formula, symmetry, system, functional, magnetic moment [μB/atom]
PuSF, P4/nmm, -, HSE, 1.67
Cu₅CoTi₆ (001) surface, "C2/m, No. 12", 12.6 Å thick film, GGA-PBEsol, 0.17
Cs2NaFeH6, P-3m1, -, GGA-PBEsol, 0.10
V2Ru4GaSi, P42/mmc, -, r²SCAN, 0.09